Calculations on nickel adatom layer on the aluminum-terminated Ni$_{2}$Al$_{3}$(10-11) surface (1.21 nm² cell) with r²SCAN+rVV10//rev-vdW-DF2 (remark: not checked against measurements; may include the slab's own magnetism) yield an E$_{f}$ per adsorbate at 0.8 nm⁻² (average, referenced to bulk Ni) of 0.14 eV, an E$_{f}$ per adsorbate at 10.8 nm⁻² (average, referenced to bulk Ni) of -0.02 eV, an E$_{f}$ per adsorbate at 12.4 nm⁻² (average, referenced to bulk Ni) of -0.02 eV and an E$_{f}$ per adsorbate at 20.7 nm⁻² (average, referenced to bulk Ni) of 0.08 eV.
With PBEsol, we obtain for wurtzite GaN with Ca on 8.33% of the cation sites and Ti on 8.33% of the cation sites ((0001) film at 0% biaxial strain, one quasi-random Ga40Ca4Ti4N48 cell, single domain) (remark: the same calculation in r2SCAN+rVV10 missed its lab check) a substrate-clamped piezoelectric constant d$_{33}$,f in the out-of-plane direction of 3.99 pm/V.
With LDA on r²SCAN+rVV10 geometries, we obtain for Sr in place of Hf paired with a vacancy of O at the 180° domain wall on (010) in polar orthorhombic (Pca21) HfO2 (with the tetragonal pattern kept and the polar layers in register, charge 0, defect at (0, 0, 0) and (0.25, -0.25, 0.25) of the non-polar parent's cell, 3-fold O site, one defect per 53 Å² of wall, wall moving with oxygen staying in its cation tetrahedron) (remark: not checked against measurements; the defect partly reverses its neighbours; the defect changes its form as the wall passes; a layer can be half reversed, so the wall's places are only nominal; an upper bound; may be far too low, as this method favours a form midway through the step) an activation energy for the domain wall to step through the defect (easier direction) of 0.060 eV and an activation energy for the domain wall to step through the defect (harder direction) of 1.762 eV.
Calculations on the band of the bend of OH bonded to two Al and Ru (the 3rd highest in wavenumber of 3 such; 2 modes per cell) at the reacting site after the step O-H* + Ru(EtCp)2 → O-Ru(EtCp)* + EtCpH on (0001)-oriented α-Al$_{2}$O$_{3}$ with a hydroxylated surface (15.3 bridging OH sites/nm²) (1.4 nm² cell) with r²SCAN+rVV10 (remark: not checked against measurements; the product may have lower forms) yield an IR intensity per cell from the dynamic dipole normal to the surface of 29 km/mol.
With PBEsol on r²SCAN geometries, we obtain for an extra Pt atom in amorphous InGaZnO4 (charge +2, Fermi level at mid-gap, mean over cells' lowest sites) (remark: not checked against measurements; a learned potential made the glass) a heat of solution relative to bulk Pt of 0.05 eV and an E$_{sol}$ vs. isolated Pt atom of -6.36 eV.
With HSE06 ΔSCF on r²SCAN geometries, we obtain for the nearest metal to an H on metal at interstitial H (charge -1) in amorphous In-Ga oxide (In:Ga = 1:2) (remark: not checked against measurements; a learned potential made the glass; without the cell's charged background, about 0.2 eV higher per unit of positive charge; some sites include a lasting rearrangement of the glass; most sites probably have a lower form) a minimum In 3d core-level shift (CLS) across 10 In sites, referenced to the mean In binding energy in the defect-free film of -0.74 eV, a ΔBE(In 3d) relative to the In mean in the defect-free film (max of 10 In sites) of 0.29 eV, a ΔBE(In 3d) vs. the defect-free film's In mean, avg. of the 3 sites bonded to 4 O + 1 H of -0.02 eV and a ΔBE(In 3d) vs. the defect-free film's In mean, avg. of the 6 sites bonded to 5 O + 1 H of -0.21 eV.
With transition-state theory with Eckart tunneling on ωB97M-V//ωB97X-D3(BJ), we obtain for the gas-phase protolysis Si(CH3)2(N(CH3)2)(NH2) + NH3 → Si(CH3)(N(CH3)2)(NH2)2 + CH4 (remark: this method missed its lab check on rates) a log₁₀ of the second-order rate constant (cm³ molecule⁻¹ s⁻¹) in the infinite-pressure limit at 100 °C of -41.9, a log₁₀ of the second-order rate constant (cm³ molecule⁻¹ s⁻¹) in the infinite-pressure limit at 200 °C of -36.1, a log₁₀ of the second-order rate constant (cm³ molecule⁻¹ s⁻¹) in the infinite-pressure limit at 300 °C of -32.3 and a log₁₀ of the second-order rate constant (cm³ molecule⁻¹ s⁻¹) in the infinite-pressure limit at 400 °C of -29.5.
Calculations on gaseous Hf2(C8H14NO2)2(OiPr)6 in the saturated vapor over solid Hf2(C8H14NO2)2(OiPr)6 (C8H14NO2 has SMILES COCCN=C(C)C=C(C)[O-]) (molecular crystal, space group P-1, 1 formula unit per primitive cell, hypothetical packing copied from the Zr analogue) with r²SCAN+rVV10//rev-vdW-DF2 (remark: the same calculation in rev-vdW-DF2 missed its lab check on differences between like compounds; melting and decomposition are ignored) yield a vapour-phase mole fraction at the temperature where the vapour pressure reaches 1 Torr of 0.0083.